Computed values

TiZrPb2O6 (P4mm) by r2SCAN -> maximum sound velocity over all directions 5.68 km/s, speed of the slowest acoustic mode in its slowest direction 2.05 km/s